[r2SCAN + SOC + Boltzmann transport] NbS in P-6m2 (remark: the same calculation in r2SCAN missed its lab check): electron mean free path at 295 K, as ρλ over the phonon-limited resistivity (along a) = 4.16 nm, electron mean free path at 295 K, as ρλ over the phonon-limited resistivity (along c) = 4.87 nm, current-weighted electron mean free path at 295 K (along a) = 4.43 nm, current-weighted electron mean free path at 295 K (along c) = 5.13 nm
[r2SCAN] amorphous In-Ga-Zn oxide (In:Ga:Zn = 1:1:2), O atom (bonded to 1 In and 2 Ga; 3.52 Å from the defect) at an O vacancy holding one H (charge +1; as H on metal; the missing O was bonded to 1 In, 1 Ga and 2 Zn; nearest metals Zn at 1.9 Å, Zn at 1.9 Å, In at 2.3 Å, Ga at 2.9 Å and Ga at 3.6 Å) (remark: such values missed their lab check; a learned potential made the glass): quadrupole coupling C_Q of ¹⁷O = 4.04 MHz, field-gradient asymmetry η = 0.87
[scalar-relativistic LDA] neutral Cu atom interacting with a neutral Cs atom in vacuum, lowest state found, E(AB) − E(A) − E(B) (remark: not checked against measurements): interaction energy (0.3 Å apart) = 9530.2 eV, interaction energy (0.35 Å apart) = 6405.7 eV, interaction energy (0.45 Å apart) = 3171.2 eV, interaction energy (0.5 Å apart) = 2266.3 eV, interaction energy (0.6 Å apart) = 1245.6 eV, interaction energy (0.7 Å apart) = 732.4 eV
[r2SCAN+rVV10] AlN (wurtzite), Lu content 33.3% of cation sites, (0001) film, εxx = εyy = 0%, single SQS cell (Al32Lu16N48) (remark: this method missed its lab check): electromechanical coupling kt² = 16.0 %
[LAK on r2SCAN geometries] amorphous In-Ga-Zn oxide (In:Ga:Zn = 4:2:3), O atom (bonded to 3 Ga and 1 Zn at 1.86 to 2.31 Å), defect-free, quenched sample 6 (remark: such values missed their lab check; a learned potential made the glass): quadrupole coupling C_Q of ¹⁷O = 2.62 MHz
[HSE06 on r2SCAN geometries] a-InGaZnO4 model prepared by cooling at 3 K/ps, O atom (bonded to 1 In, 2 Ga and 1 Zn at 1.93 to 2.46 Å), pristine structure from quench run 7 (remark: such values missed their lab check; a learned potential made the glass; the sign means little, as η is near 1): quadrupole coupling C_Q of ¹⁷O = -2.71 MHz
[r2SCAN+rVV10] hydroxylated α-Al2O3(0001) surface with 15.3 bridging OH groups per nm², band of the bend of OH bonded to two Al (the highest in wavenumber of 3 such; 6 modes per cell) at the reacting site before the step O-H* + HfCl4 → O-HfCl3* + HCl, 1.4 nm² surface cell (remark: such values missed their lab check in r2SCAN+rVV10): harmonic wavenumber of the band's lowest mode = 887 cm-1, harmonic wavenumber of the band's highest mode = 971 cm-1, harmonic wavenumber (as seen by a field normal to the surface) = 934 cm-1, harmonic wavenumber (as seen by a field parallel to the surface) = 921 cm-1
[r2SCAN+rVV10] cerium-doped HfO2, monoclinic P21/c polymorph, 6.25% cation-site doping, polar-phase (111) in-plane lattice, ε∥ = +3%, this phase in its lowest-energy epitaxial orientation, single quasirandom Hf30Ce2O64 supercell (remark: not checked against measurements): shortest edge of the pseudocubic cell = 4.989 Å, middle edge of the pseudocubic cell = 5.148 Å, longest edge of the pseudocubic cell = 5.344 Å
[DD-PBE0 on HSE06 geometries] 4H-SiC, interstitial W, 4H polytype, charge +3, spin 1/2, about Cs symmetry, nucleus: Si with 3 C at 1.75 to 1.91 Å and 1 W at 2.25 Å, 2.25 Å from the atom with the most spin (remark: the isotropic part lacks core polarization): isotropic ²⁹Si hyperfine coupling a = 6.50 MHz, axial ²⁹Si hyperfine coupling b (A∥ = a + 2b) = 0.92 MHz
[optB88-vdW//r2SCAN+rVV10] clean W(110), reaction Hf(NMe2)4 → Hf(NMe2)3* + NMe2* (Hf(NMe2)4 = tetrakis(dimethylamido)hafnium) at a full inhibitor layer of acetic acid (bound by AcOH → C2H3O2* + ½ H2; 7.4 per nm²), less one molecule per cell,, surface cell area 1.48 nm² (remark: not checked against measurements; from a constrained structure, not a true saddle; the inhibitors move aside, over an unknown barrier): transition-state energy (relative to the separated reactants) = 3.40 eV, activation barrier (from the adsorbed state) = 4.10 eV, shift of the transition-state energy by the inhibitor (inhibited less uninhibited surface, each at its best site) = 6.36 eV
[r2SCAN] amorphous In-Zn oxide (In:Zn = 1:5), Zn atom (bonded to 4 O; 3.41 Å from the defect) at an O vacancy holding one H (charge +1; as H on metal; the missing O was bonded to 4 Zn; nearest metals Zn at 2.0 Å, Zn at 2.1 Å, Zn at 2.2 Å, Zn at 2.6 Å and Zn at 3.6 Å) (remark: such values missed their lab check; a learned potential made the glass; includes a lasting rearrangement of the glass; the sign means little, as η is near 1): quadrupole coupling C_Q of ⁶⁷Zn = 16.0 MHz, field-gradient asymmetry η = 0.93
[r2SCAN] Ge in Fd-3m, cleavage through a sheet of interstitial H in the (111) plane, 7.16 H per nm² or 1 per primitive cell of the plane, neutral cell, cut between atomic planes 2.46 Å apart (remark: the electronic state may change as the cut opens; the guests' form in the crystal is probably only metastable): rigid separation energy (at a rigid opening of 2.2 Å) = 0.532 J/m², rigid separation energy (rigidly separated, far apart) = 0.557 J/m²
[r2SCAN-D4//ωB97X-D3(BJ)] the gas-phase dissociative ionization e⁻ + SnHCl2 → SnHCl⁺ (rearranged) + Cl + 2 e⁻ (remark: not checked against measurements): thermochemical threshold energy at 0 K = 11.25 eV
[r2SCAN+rVV10] free-standing (110) slab of polar orthorhombic (Pca21) ZrO2 with 10 cation layers, polar axis: c, adsorbates: none (remark: not checked against measurements): spacing between cation layers 1 and 2 (counted from the surface, mean of both faces) = 1.328 Å, spacing between cation layers 2 and 3 (counted from the surface, mean of both faces) = 2.208 Å, spacing between cation layers 3 and 4 (counted from the surface, mean of both faces) = 1.524 Å, spacing between cation layers 4 and 5 (counted from the surface, mean of both faces) = 2.093 Å, spacing between cation layers 5 and 6 (counted from the surface, mean of both faces) = 1.568 Å
[r2SCAN ΔSCF on HSE06 geometries] amorphous Al2O3 on amorphous InGaZn4O7, O atom (bonded to 1 H at 0.98 Å and 3 Zn at 2.00 to 2.09 Å; bonded to the added H; 5.3 Å into the amorphous InGaZn4O7 from the interface) at Sn on Zn's site with added H (charge +3; 3.3 Å into the amorphous InGaZn4O7 from the interface) in a stack (remark: atoms' shifts narrowly missed their lab check; one small model of the interface): core-level O 1s binding-energy shift (relative to the same atom without the defect) = 2.38 eV
[r2SCAN+rVV10] β-Si3N4(0001) with 6.0 NH2 and 6.0 NH per nm², etch step (*N)2(*NH)Si(NH2) + HF(g) → (*N)(*NH)SiF(NH2) + *NH (HF breaking the Si-N back bond (to *N), with a neighbouring group of the surface as the proton's relay), 1.50 nm² cell (remark: this method missed its lab check on barriers): activation barrier (from the adsorbed state) = 1.96 eV, transition-state energy (relative to the separated reactants) = 1.19 eV
[LDA on r2SCAN+rVV10 geometries] 180° ferroelectric domain wall lying in the (10-10) plane of wurtzite Al0.917Y0.083N, IDB* zigzag wall, one random alloy configuration, 216-site supercell (remark: not checked against measurements): wall energy = 190 mJ/m², mean barrier for the wall to move one step, held flat = 505 mJ/m²
[r2SCAN+rVV10] Si32P4O74 supercell representing PSG with Si/P = 8, reaction Si-O + NH3 → Si-NH2 + H-O of one molecule with one Si-O bond, one representative site, d(Si–O) = 1.61 Å, ∠Si–O–Si = 156°, attacked Si bound to 4 O, leaving O to 2 Si (remark: the glass is a bond-switching model): zero-point correction to the energy of the molecule beside the bond before it reacts (relative to the free gas and the empty glass) = 0.10 eV
[r2SCAN] polar orthorhombic (Pca21) ZrO2 with Gd on 12.5% of the cation sites and F on 6.25% of the anion sites, stress-free, one quasi-random Zr28Gd4O60F4 cell: mean static permittivity (at fixed strain) = 25.1, static permittivity along the long axis a (at fixed strain) = 21.5, static permittivity along b (at fixed strain) = 26.4, static permittivity along the polar axis c (at fixed strain) = 27.4
[ωB97X-D3(BJ)] reactant complex of the gas-phase oxidative addition Rh(C2H4)Cp + H2O → RhH(C2H4)Cp(OH), spin-zero state: O-H distance (bond that the reaction breaks) = 0.97 Å, O-H Mayer bond order (bond that the reaction breaks) = 0.96, Rh-O distance (bond that the reaction forms) = 2.22 Å, Rh-O Mayer bond order (bond that the reaction forms) = 0.28, Rh-H distance (bond that the reaction forms) = 2.65 Å, Rh-H Mayer bond order (bond that the reaction forms) = 0.00
[HSE06] 2H-AlN, interstitial O, defect charge +1, spin magnetic moment 1 μB: on-site force constant of O (softest direction) = 3.7 eV/Å², on-site force constant of O (intermediate direction) = 20.2 eV/Å², on-site force constant of O (stiffest direction) = 46.1 eV/Å²
[RPBE//r2SCAN+rVV10] α-cristobalite SiO2(101) with 4.9 Q3 silanols per nm², etch step (*NH)2(*O)SiF + HF(g) + H2O(g) → (*NH)(*O)SiF2···*NH2 + H2O(g) (HF adding across the Si-N back bond, with H2O as the proton's relay; NH in place of two of the site's O neighbours), 1.63 nm² supercell (remark: not checked against measurements): co-adsorption energy of both molecules before reaction (negative if bound) = -0.64 eV, reaction energy (from the separated reactants to the separated products) = 0.01 eV, reaction energy (from the separated reactants to the separated products, at the best site found) = 0.03 eV, reaction energy (from the separated reactants to the adsorbed products, before desorption) = -0.21 eV
[ωB97M-V//ωB97X-D3(BJ)] ligand-exchange pathway from VCl4 + AlH3 to VHCl3 + AlH2Cl in the gas phase (remark: not checked against measurements): reaction enthalpy at 298 K = -42.7 kJ/mol, Gibbs energy of reaction at 100 °C and 1 bar = -55.1 kJ/mol, Gibbs energy of reaction at 200 °C and 1 bar = -58.5 kJ/mol, Gibbs energy of reaction at 300 °C and 1 bar = -61.8 kJ/mol, Gibbs energy of reaction at 400 °C and 1 bar = -65.2 kJ/mol
[ωB97X-D3(BJ)] gaseous BH2(NCO)⁺, doublet, cation of: (isocyanato)borane: zero-point energy = 0.812 eV, lowest harmonic wavenumber = 90 cm-1, highest harmonic wavenumber = 2408 cm-1